Computed values

When Zn2MoO4(SO3) [P21] is calculated with r²SCAN, the E_f is -1.70 eV/atom.